Simulation summary

Crystal & Case & Functional & Remark & Mean reaction energy per adsorbate for forming the adlayer from NH3(g) and H2(g), at 0.7 nm⁻² [eV] & Mean reaction energy per adsorbate for forming the adlayer from NH3(g) and H2(g), at 7.1 nm⁻² [eV] \\
\hline
an adlayer of NH2 on Al/Cu-terminated θ-CuAl2(101) & 1.41 nm² cell & r2SCAN+rVV10//rev-vdW-DF2 & not checked against measurements & -1.13 & -0.85 \\